First-principles data

r2SCAN+rVV10 gives a wurtzite Al0.86B0.14N(0001) capacitor with short-circuited Mo(111) electrodes (8 cation planes thick, ordered alloy with zigzag chains of the rarer cation, bcc Mo strained to fit the film, abrupt single-domain model, at the interface that the polarization points away from) (remark: not checked against measurements) an areal density of Al(film)–Mo(electrode) contacts of 16.1 per nm², a minimum distance between Al in the film and Mo in the electrode of 2.83 Å and an avg. contact length, film Al to electrode Mo of 2.98 Å.